Computed values

GGA-PBEsol run on CaPd7 [Fm-3m], neutral Pd vacancy (next to 2 Ca and 10 Pd), 32-atom cell, Pd-rich (remark: doubtful) finished: E_form = 1.2 eV
HSE run on rhombohedral GeS3Se3Y8 [R-3m], neutral V_S defect, 30-atom cell, μ_i = μ_i(pure element) (remark: doubtful: it includes the strain energy of another functional's geometry) finished: E_form = 4.8 eV
r²SCAN run on trigonal Ga3N2P [P3m1], neutral V_Ga defect (next to 3 N), 24-atom cell, μ_i = μ_i(pure element) finished: E_form = 4.7 eV
r²SCAN run on trigonal AlN3ScY [P3m1], neutral V_Sc defect (site 1 of 2), 48-atom cell, μ_i = μ_i(pure element) finished: E_form = 9.9 eV
rVV10 run on orthorhombic Br2Cl2Re [Immm], neutral Cl_Br defect (site 1 of 2), 30-atom cell, μ_i = μ_i(pure element) finished: E_form = -0.2 eV
optPBE-vdW run on YSc3Al4N8 [Cm], neutral Al vacancy (site 4 of 4), 48-atom cell, from the pure elements (remark: doubtful: it includes the strain energy of another functional's geometry) finished: E_form = 7.0 eV
DFT-LDA run on tetragonal Pb2SnSrTe4 [P4/mmm], neutral Sn_Te defect (next to 2 Pb and 4 Sn), 32-atom cell, μ_i = μ_i(pure element) (remark: doubtful: it includes the strain energy of another functional's geometry) finished: E_form = 1.8 eV
SOGGA run on Li2SrSe2 [P-3m1], neutral Sr interstitial, 30-atom cell, from the pure elements finished: E_form = 2.3 eV
GGA-PBEsol run on orthorhombic AgCl3Cs2 [Pnma], neutral H_i defect, 48-atom cell, μ_i = μ_i(pure element) finished: E_form = 1.4 eV
DFT-LDA run on orthorhombic ordered Cd0.5Hg0.25Zn0.25S [Pmm2], neutral Hg_Zn defect, 32-atom cell, μ_i = μ_i(pure element) (remark: doubtful: it includes the strain energy of another functional's geometry) finished: E_form = 1.1 eV
GGA-PBEsol run on monoclinic ordered InAs0.2Sb0.8 [Cm], neutral V_Sb defect (site 1 of 2), 30-atom cell, μ_i = μ_i(pure element) finished: E_form = 2.2 eV
HSE run on cubic IrMgRuTa [F-43m], neutral Ir_Ru defect, 32-atom cell, μ_i = μ_i(pure element) (remark: doubtful: it includes the strain energy of another functional's geometry) finished: E_form = 0.3 eV
r²SCAN run on rhombohedral AsCl6K2Tl [R3], neutral Tl_K defect (site 1 of 2), 30-atom cell, μ_i = μ_i(pure element) finished: E_form = 2.2 eV
GGA-PBEsol run on orthorhombic As3Ga5InSb3 [Pmm2], neutral V_Ga defect (site 3 of 5), 24-atom cell, μ_i = μ_i(pure element) finished: E_form = 1.8 eV
vdW-DF run on monoclinic ordered PtS0.25Se0.75Te [Pm], neutral Pt_Te defect (site 3 of 4), 24-atom cell, μ_i = μ_i(pure element) (remark: doubtful: it includes the strain energy of another functional's geometry) finished: E_form = 0.4 eV
r²SCAN run on hexagonal Ni6P4Sc [P-6m2], neutral V_Ni defect (4-fold site), 33-atom cell, μ_i = μ_i(pure element) finished: E_form = 0.9 eV